Calculated properties

Q: What does hybrid DFT (HSE06) give for zero-dimensional perovskite Cs4PbBr6 [R-3c]?
A: The formation energy is -1.72 eV/atom.